L12 Ni3Pt [#221], +0.5% biaxial strain in the (001) plane / DFT (PBEsol) / lowest zone-center optical phonon frequency (negative if imaginary) 157.2 cm⁻¹
Be2SeTe [#122], +0.75% biaxial strain in the (100) plane / DFT (PBEsol) / lowest zone-center optical phonon frequency (negative if imaginary) 109.4 cm⁻¹ / relative permittivity ε_r (electronic contribution, averaged over directions) 6.939 / long-wavelength index of refraction (isotropic average) 2.634
Ca4ZnO5 [I4], +5.4% shear strain between [001] and [110] / DFT (r2SCAN) / lowest zone-center optical phonon frequency (negative if imaginary) 98.97 cm⁻¹
RuMoGe [#187] / PET-MAD-S 1.6 (machine-learned potential) / lowest zone-center optical phonon frequency (negative if imaginary) 94.10 cm⁻¹
Ga2S2Se [#109] / DFT (PBEsol) / lowest zone-center optical phonon frequency (negative if imaginary) 51.98 cm⁻¹ / mean κ_lat (T = 300 K) 2.876 W/mK / κ_L perpendicular to c at 300 K 2.937 W/mK / c-axis component of the lattice thermal conductivity tensor at 300 K 2.756 W/mK / mean phonon thermal conductivity κ_ph at 300 K, excluding phonon-isotope scattering 2.908 W/mK
Mo2TiSi2C5 [#160], -1% biaxial strain in the (0001) plane / DFT (PBEsol) / lowest zone-center optical phonon frequency (negative if imaginary) 42.06 cm⁻¹
CoTa4Si [#97], +0.8% uniaxial strain along [110] / DFT (PBEsol) / lowest zone-center optical phonon frequency (negative if imaginary) 90.74 cm⁻¹
NbTa3As4O4 [#1] / MACE-MPA-0 (machine-learned potential) / lowest zone-center optical phonon frequency (negative if imaginary) 65.92 cm⁻¹